Computed values

HfRuRhIn in P-43m by DFT (r2SCAN) => computed bandgap energy 0.0 eV
Sc6AlGaN8 in C2 by DFT (LDA) => computed bandgap energy 0.4 eV
Ru2CuAl6 in C2/m, C2/m ordering by rev-vdW-DF2 => computed bandgap energy 0.0 eV
MgFePd6 in Fmm2 by vdW-DF2 => computed bandgap energy 0.0 eV